Calculated properties

Formula  System  Method  Remark  log10 of the uptake rate ratio of Mo(110) to HfO$_2$ at 150 °C  log10 of the uptake rate ratio of Mo(110) to HfO$_2$ at 250 °C  log10 of the uptake rate ratio of Mo(110) to HfO$_2$ at 350 °C
clean Mo(110) compared with amorphous HfO$_2$ with an OH density of 6.7 nm⁻²  initial uptake of Mo(C6H6)2 with no inhibitor, at 10 Pa precursor  transition-state theory on rev-vdW-DF2//r2SCAN+rVV10 (no better than guessing on published processes)  this method missed its lab check on sticking probabilities; first steps on ideal surfaces, not a film's selectivity; one patch of a glass that a learned potential made; this approach missed its lab check on selectivity; uptake on HfO2 is rough; uptake on Mo(110) may be too high  12.7  11.0  9.8